Computed values

SrMg3Tl [P4/nmm, #129]; r2SCAN; magnetic moment: 0.0 Bohr magnetons per atom
Sb2Br3Cl3 [R3]; PBE+D3; magnetic moment: 0.0 Bohr magnetons per atom
CaAl [Pm-3m, #221]; r2SCAN; magnetic moment: 0.0 Bohr magnetons per atom
LiMgAuSb [F-43m]; r2SCAN; magnetic moment: 0.0 Bohr magnetons per atom
arsenic sulfoiodide [P21/c, #14]; r2SCAN+rVV10; magnetic moment: 0.0 Bohr magnetons per atom
NaAlSn [P4/nmm, #129]; r2SCAN; magnetic moment: 0.0 Bohr magnetons per atom
CaSnSiS4 [Pnma]; r2SCAN+rVV10; magnetic moment: 0.0 Bohr magnetons per atom
KSm(CO3)2 [R-3, #148]; r2SCAN (remark: 4f moments left out); magnetic moment: 0.0 Bohr magnetons per atom
CsMgP [P4/nmm, #129]; r2SCAN+rVV10; magnetic moment: 0.0 Bohr magnetons per atom
Pt3CuAl8 [I4/mmm]; LDA; magnetic moment: 0.0 Bohr magnetons per atom
CaPdAs [Pnma, #62]; r2SCAN; magnetic moment: 0.0 Bohr magnetons per atom
cubic perovskite LaCuO3; r2SCAN; magnetic moment: 0.0 Bohr magnetons per atom
GeCl [P63/mmc, #194]; vdW-DF3-opt2; magnetic moment: 0.0 Bohr magnetons per atom
Zn2Se4O9 [C2]; r2SCAN+rVV10; magnetic moment: 0.0 Bohr magnetons per atom
TlSr2AsTe4 [Cm, #8]; r2SCAN+rVV10; magnetic moment: 0.0 Bohr magnetons per atom
ditellurium iodide [P4/mmm, #123]; r2SCAN+rVV10; magnetic moment: 0.0 Bohr magnetons per atom